Calculated properties

According to transition-state theory on optB88-vdW//r2SCAN+rVV10, bis(cyclopentadienyl)dihydridomolybdenum adsorbed on a full inhibitor layer of acetylacetone (enol) (bound by Hacac → C5H7O2* + ½ H2; 3.3 per nm²) on clean Mo(110) surface (surface cell area 1.54 nm², p = 10 Pa) (remark: not checked against measurements; with estimated vibrations) has a log10 of the equilibrium fractional coverage by the intact molecule, ignoring reactions (250 °C) of -6.9.
According to LAK on r2SCAN geometries, an In atom (neighbours O at 2.07, 2.10, 2.12 and 2.17 Å; nearest metal Ga at 2.99 Å; 2.06 Å from the defect) with the most spin in its sphere at an O vacancy (charge +1; the missing O was bonded to 3 In and 1 Ga; nearest metals In at 2.1 Å, In at 2.2 Å, In at 2.5 Å, Ga at 3.2 Å and Ga at 3.2 Å) in a-InGaO (In:Ga = 1:1) (remark: not checked against measurements; a learned potential made the glass; the isotropic part lacks core polarization; this form is never the stable one in HSE06) has an isotropic ¹¹⁵In hyperfine coupling of 2065 MHz, a principal ¹¹⁵In hyperfine value (smallest in size) of 1994 MHz, a principal ¹¹⁵In hyperfine value (middle in size) of 2000 MHz and a principal ¹¹⁵In hyperfine value (largest in size) of 2200 MHz.
At the r2SCAN+rVV10 level, a C atom (bonded to 2 H, O and C) of intact adsorbed EtOH on OH-terminated m-HfO₂(-111) (terminal OH: 2.3 nm⁻², bridging OH: 2.3 nm⁻²) (at a coverage of 0.76/nm²) shows a bond length C-H of 1.09 Å, a bond length C-O of 1.44 Å, a bond length C-C of 1.51 Å and a height above the adsorbate-free surface's top heavy atom of 1.3 Å.
At the r²SCAN level, an In atom (with a share of the trapped electrons; neighbours O at 2.15, 2.25, 2.50 and 2.52 Å; nearest metal Zn at 2.70 Å; 2.47 Å from the defect) at an O vacancy holding one H (charge -1; as H on metal; the missing O was bonded to 1 In, 1 Ga and 1 Zn; nearest metals Zn at 1.6 Å, Ga at 2.0 Å, In at 2.5 Å, Ga at 3.2 Å and Zn at 3.7 Å) in low-density amorphous InGaZnO₄ (4.75 g/cm³) (remark: such values missed their lab check, which had only other elements; a learned potential made the glass; metals trap two of the electrons, and in HSE06 such forms are almost never as stable as charge +1) shows a quadrupole coupling C_Q of ¹¹⁵In of 284 MHz and a field-gradient asymmetry η of 0.83.
According to r2SCAN+rVV10, a hydrogen ion (proton) bound to O at the 180° ferroelectric domain wall on (100) in polar orthorhombic (Pca2₁) ZrO₂ (DW type: tetragonal pattern conserved with no polar-layer offset, charge: +1, defect position in nonpolar parent cell: (0.25, 0.75, 0.25), site: 3-fold O, DW area per defect: 51 Å²) (remark: not checked against measurements; the fixed cell favours places midway through a step; uncorrected for its images' field, which can attract the wall) has a binding energy to the wall (positive if they attract) of -0.008 eV.
At the HSE06//r2SCAN+rVV10 level, the removal of one surface atom as NH3(g) on β-Si₃N₄(0001) with 6.0 × 10¹⁴ F/cm² and 6.0 × 10¹⁴ NH/cm², after taking up 2.7 × 10¹⁴ HF/cm² (cell area 1.50 nm²) (remark: not checked against measurements; a rebuilt layer, which a real surface needn't reach; an upper bound) shows a removal energy (at the easiest site found, with any ligands taken from the surface) of 7.09 eV.
According to ωB97X-D3(BJ), gaseous GeH(OMe)⁺ (doublet, cation of: hydrido(methoxo)germanium) has a Hirshfeld charge on the Ge atom of 0.82 e, a Hirshfeld charge on the lone H on the central Ge of 0.07 e, a Hirshfeld charge on the methoxo ligand of 0.10 e, a Hirshfeld spin population on the Ge atom of 0.61, a Hirshfeld spin population on the lone H on the central Ge of 0.20 and a Hirshfeld spin population on the methoxo ligand of 0.19.
According to r2SCAN on r2SCAN+rVV10 geometries, a surface O atom (bonded to H and 2 La, and to Hf of the adsorbate; 0.1 Å above the adsorbate-free surface's top heavy atom) beside the adsorbed product of the step O-H* + Hf(NMe2)4 → O-Hf(NMe2)3* + HNMe2 on hexagonal La₂O₃(0001) hydroxylated to 10.0 OH groups/nm² (at a coverage of 0.83/nm²) (remark: one of several forms of this termination; the surface is metastable, as it has a lower form; the product may have lower forms; a little less sure, as it converged slowly) has a Bader charge of O (with the core hole, counting its charge) of -1.03 e.
At the HSE06 + Boltzmann transport with a constant relaxation time level, Au2 Sr1 (Imma) (structure optimized with r2SCAN, axes chosen so that c > b > a) (remark: the same calculation in r2SCAN missed its lab check on Hall coefficients for a constant mean free path) shows an ordinary weak-field Hall coefficient at 295 K (negative if electron-like) (field along a) of -3.65 ×10⁻¹⁰ m³/C, an ordinary weak-field Hall coefficient at 295 K (negative if electron-like) (field along b) of -0.711 ×10⁻¹⁰ m³/C, an ordinary weak-field Hall coefficient at 295 K (negative if electron-like) (field along c) of -2.45 ×10⁻¹⁰ m³/C and an ordinary weak-field Hall coefficient at 295 K (negative if electron-like) (averaged over directions) of -2.27 ×10⁻¹⁰ m³/C.
According to r²SCAN, heavily germanium-doped 3C-SiC (F-43m, doping concentration 1.8×10²¹ cm⁻³, 3.7% Si-site substitution) (neutral dopants in a periodic supercell, undoped r2SCAN lattice parameters, without SOC) (remark: the same calculation in HSE06 missed its lab check) has a theoretical change in the band gap on doping (between the host-like band edges) of 0.007 eV.
At the r2SCAN + T-matrix and Boltzmann transport level, an interstitial arsenic atom in 3C-carborundum (F-43m) (charge state +1, 2 unpaired electrons, free-carrier scattering neglected) (remark: this method missed its lab check on dopants that give free carriers; the defect's scattering is probably a little low; leaves out scattering by the defect's spin or reorientation; may not be converged in the phonon mesh; rough, as it's largely extrapolated to long waves) shows a lattice thermal conductivity at 300 K (1e21 defects/cm³) of 54.2 W/(m K).
At the r2SCAN+rVV10 level, the reaction BH3(g) → BH2* + H* (dissociative adsorption) at the two atoms of the upper terrace's last dimer (bare Si and bare Si) on otherwise H-covered Si(001)-2×1 with rebonded SB steps (4.73 nm² cell) shows a zero-point correction to the activation barrier (from the adsorbed state) of -0.04 eV, a zero-point correction to the transition-state energy (relative to the separated reactants) of 0.05 eV, a zero-point correction to the adsorption energy before reaction of 0.10 eV and a zero-point correction to the reaction energy (from the separated reactants to the product) of 0.06 eV.